At the PET-OMat-S (machine-learned potential) level, VCoNiSi₃ (space group R3m, #160) (uniaxial ε_[0001] = +3.6%, ε_⊥ = 0) shows an E_strained − E_unstrained of 12.93 meV/atom and a uniaxial stress (tension positive) of 8.348 GPa. At the PET-OMat-S (machine-learned potential) level, TaMo₂N₃ (space group P3̄m1, #164) ((101̄0) in-plane biaxial strain of +1.5%) shows an E_strained − E_unstrained of 9.943 meV/atom and an average of the two in-plane principal stresses (tension taken as positive) of 10.06 GPa. According to GGA-PBE, MnRuAs (space group P6̄2m, #189) ((0001) in-plane biaxial strain of -2%) (remark: doubtful) has an E_strained − E_unstrained of 10.85 meV/atom. At the MEAM (force field) level, Fe₁₃Mn₃ (space group P4/mmm, #123) (biaxially strained by +1.5% in the (001) plane, cell otherwise fixed) shows an E_strained − E_unstrained of 5.783 meV/atom and an average of the two in-plane principal stresses (tension taken as positive) of 5.040 GPa. According to LAK, zinc-blende AlP (space group F-43m) (-1.5% uniaxial strain along [001]) has an E_strained − E_unstrained of 1.485 meV/atom and a uniaxial stress (tension positive) of -1.498 GPa. At the GGA-PBE level, Ag₆InSn (space group P4/mmm, #123) ((001) in-plane biaxial strain of +3%) (remark: doubtful) shows an E_strained − E_unstrained of 3.267 meV/atom. According to PET-OMat-S (machine-learned potential), CdHfSi₂O₇ (space group C2, #5) (biaxially strained by -2.4% in the (100) plane, cell otherwise fixed) has an E_strained − E_unstrained of 15.39 meV/atom and an average of the two in-plane principal stresses (tension taken as positive) of -8.523 GPa. At the MACE-MPA-0 (machine-learned potential) level, ordered In₁.₅Al₀.₅O₃ (space group R3, #146) ((101̄0) in-plane biaxial strain of +2.4%) shows an E_strained − E_unstrained of 11.01 meV/atom and an average of the two in-plane principal stresses (tension taken as positive) of 6.022 GPa. At the Stillinger-Weber (force field) level, ordered Cd₀.₅Zn₀.₅Se (space group P4̄m2, #115) ((001) in-plane biaxial strain of +3%) shows an E_strained − E_unstrained of 13.89 meV/atom and an average of the two in-plane principal stresses (tension taken as positive) of 2.857 GPa. At the GGA-PBEsol level, Ge₅Si₉ (space group Imm2, #44) (+2.25% [100]/[001] shear strain) shows an E_strained − E_unstrained of 2.302 meV/atom and a stress in shear of 1.566 GPa. At the PET-OMat-S (machine-learned potential) level, an atomically thin sheet of ordered W₀.₅Mo₀.₅Se₂ (in-plane strain: +1%, biaxial) shows an E_strained − E_unstrained of 2.515 meV/atom and an average in-plane stress (tensile positive) of 1.243 N/m. At the r²SCAN level, zinc-blende CdTe (space group F-43m) (-3% biaxial strain in the (001) plane) shows an E_strained − E_unstrained of 8.907 meV/atom and an average of the two in-plane principal stresses (tension taken as positive) of -1.332 GPa. According to GGA-PBE, Ca₂In₂O₅ (space group Ima2, #46) ((001) in-plane biaxial strain of -1%) has an E_strained − E_unstrained of 1.859 meV/atom and an average of the two in-plane principal stresses (tension taken as positive) of -2.098 GPa. According to GGA-PBEsol, PbSiGe₂ (space group P3m1, #156) (uniaxial [11̄00] strain of -0.8%) has an E_strained − E_unstrained of 0.494 meV/atom and a uniaxial stress (tension positive) of -0.668 GPa. At the GGA-PBEsol level, InAlO3 (space group R3c) (+2.25% biaxial strain in the (0001) plane, other dimensions held) shows an E_strained − E_unstrained of 15.51 meV/atom and an average of the two in-plane principal stresses (tension taken as positive) of 10.76 GPa. According to EAM (force field), purple plague (gold dialuminide) (space group Fm3̄m, #225) (uniaxial [001] strain of -1.5%) has an E_strained − E_unstrained of -0.574 meV/atom and a uniaxial stress (tension positive) of 0.592 GPa. At the GGA-PBEsol level, zinc-blende GaSb (space group F-43m) (+1% uniaxial strain along [111]) shows an E_strained − E_unstrained of 0.768 meV/atom and a uniaxial stress (tension positive) of 0.895 GPa. According to CHGNet 0.3.0+D3(BJ) (machine-learned potential), 19H-carborundum (space group P3m1, #156) ((0001) in-plane biaxial strain of +1.2%) has an E_strained − E_unstrained of 3.044 meV/atom and an average of the two in-plane principal stresses (tension taken as positive) of 3.902 GPa. According to PBE+D3(BJ), SnGeF8 (space group C2/m) (+1% uniaxial strain along [010]) has an E_strained − E_unstrained of 0.955 meV/atom and a uniaxial stress (tension positive) of 2.317 GPa. At the MACE-MPA-0 (machine-learned potential) level, Pt3Zn5 (space group Pmm2) (+0.75% biaxial strain in the (001) plane) shows an E_strained − E_unstrained of 0.889 meV/atom and an average of the two in-plane principal stresses (tension taken as positive) of 1.278 GPa. According to GGA-PBE, chalcopyrite magnesium silicon nitride (uniaxial [110] strain of -1.5%) has an E_strained − E_unstrained of 1.560 meV/atom and a uniaxial stress (tension positive) of -3.052 GPa. At the GGA-PBE level, HgZnTe2 (space group P3m1) (-0.75% biaxial strain in the (0001) plane) shows an E_strained − E_unstrained of 0.903 meV/atom and an average of the two in-plane principal stresses (tension taken as positive) of -0.562 GPa. According to PBE+D3(BJ), HfZrCl8 (space group P-1) (-2.4% biaxial strain in the (100) plane) has an E_strained − E_unstrained of 1.985 meV/atom and an average of the two in-plane principal stresses (tension taken as positive) of -0.441 GPa. At the MACE-MPA-0 (machine-learned potential) level, WMoN2 (space group Pmm2) (-1% biaxial strain in the (100) plane) shows an E_strained − E_unstrained of 5.238 meV/atom and an average of the two in-plane principal stresses (tension taken as positive) of -8.549 GPa. At the PET-OMAD-S (machine-learned potential) level, ordered In₀.₂₅Ga₀.₇₅N (space group P3m1, #156) ((0001) in-plane biaxial strain of +1%) shows an E_strained − E_unstrained of 2.520 meV/atom and an average of the two in-plane principal stresses (tension taken as positive) of 3.233 GPa. According to LDA, ordered Ga₀.₅In₀.₅As₀.₂₅Sb₀.₇₅ (space group Pm, #6) ((100) in-plane biaxial strain of -3%) has an E_strained − E_unstrained of 19.82 meV/atom and an average of the two in-plane principal stresses (tension taken as positive) of -3.762 GPa. According to CHGNet 0.3.0 (machine-learned potential), ZrTiSi2 (space group Pmc21) (+2% uniaxial strain along [100], other dimensions held) has an E_strained − E_unstrained of 3.427 meV/atom and a uniaxial stress (tension positive) of 3.389 GPa. According to MACE-MPA-0 (machine-learned potential), Mg₁₀GeBi (space group C2, #5) ((001) in-plane biaxial strain of +2.4%) has an E_strained − E_unstrained of 3.867 meV/atom and an average of the two in-plane principal stresses (tension taken as positive) of 1.105 GPa. At the GFN1-xTB (tight binding) level, GaAl₂As₃ (space group I4̄m2, #119) (biaxially strained by +2% in the (001) plane, cell otherwise fixed) shows an E_strained − E_unstrained of 7.325 meV/atom and an average of the two in-plane principal stresses (tension taken as positive) of 2.513 GPa. At the SevenNet-0 (machine-learned potential) level, FePtNi2 (space group Pmm2) (-3% biaxial strain in the (001) plane) shows an E_strained − E_unstrained of 12.83 meV/atom and an average of the two in-plane principal stresses (tension taken as positive) of -5.654 GPa. According to PBE+D3(BJ), zinc-blende boron monophosphide (space group F4̄3m, #216) (uniaxial ε_[110] = -3%, ε_⊥ = 0) has an E_strained − E_unstrained of 13.76 meV/atom and a uniaxial stress (tension positive) of -12.92 GPa. At the vdW-DF-cx level, PHF2 (space group P212121) (-0.75% biaxial strain in the (001) plane) shows an E_strained − E_unstrained of 0.179 meV/atom and an average of the two in-plane principal stresses (tension taken as positive) of -0.350 GPa.